ZrNb2Ga (Cmcm)
functional: r2SCAN
reflectance (450 nm): 49 %
reflectance (550 nm): 58 %
reflectance (633 nm): 59 %
reflectance (650 nm): 59 %

Mo1 Nb4 Ta4 (I4/mmm)
functional: r2SCAN
states at Fermi level with spin-orbit coupling: 1.16 per eV per atom